{"formula": "monoclinic ordered TiGe0.5Si1.5", "sg": "P2/c", "case": "+3% biaxial strain in the (001) plane, other dimensions held", "xc": "DFT-PBE", "density of states within about 0.4 eV of the Fermi energy [states/eV per atom]": 0.383}